Calculated properties

[GGA-PBEsol] tetragonal Au5Sn4 (I4/m), (001) surface plane, 8.1 Å film: surface energy σ = 0.60 J/m²
[r²SCAN] monoclinic BeAs2 (P21/c), (001) surface plane, 11.0 Å film: surface energy σ = 0.94 J/m²
[optB88-vdW] orthorhombic TiHf2NbO8 (Cmmm), (010) surface plane, 10.2 Å film (remark: doubtful: it includes the strain energy of another functional's geometry): surface energy σ = 1.06 J/m²
[GGA-PBEsol] cubic RhPtGe (F-43m), (110) surface plane, 6.1 Å film: surface energy σ = 1.82 J/m²
[HSE] Mg2Zn3S2Te3 (R3m), (11-20) surface, 8.4 Å film: surface energy σ = 0.26 J/m²
[r²SCAN] hexagonal V4C2PS (P-6m2), (11-20) surface plane, 6.1 Å film: surface energy σ = 2.15 J/m²
[PET-OMAD-S (machine-learned potential)] monoclinic SrRuSi2 (P21/m), (010) surface plane, 8.1 Å film: surface energy σ = 1.20 J/m²
[TM] orthorhombic NbFeGe (Pnma), (100) surface plane, 12.5 Å film (remark: doubtful: it includes the strain energy of another functional's geometry): surface energy σ = 3.04 J/m²